DFT results

## Y₂SeS₂ (space group P3̄m1), carriers: holes
PBEsol, with the gap widened to HSE06's results
electronic dielectric constant with a scissor shift to the HSE06 band gap: 6.5
static dielectric constant ε0 with a scissor correction to the HSE06 gap: 20.2

## CsPrS2 (space group R-3m)
PBEsol, with the gap widened to HSE06's results
remark: 4f levels left out
electronic dielectric constant with a scissor shift to the HSE06 band gap: 4.6
static dielectric constant ε0 with a scissor correction to the HSE06 gap: 15.2